| Crystal | Theory | Remark | Shortest Ru–Ru interatomic distance [Å] |
|---|---|---|---|
| (336̄4)[11̄00] symmetric tilt GB in hcp Ru | DFT-r2SCAN | a lower structure may exist; may depend on the cell's size | 2.41 |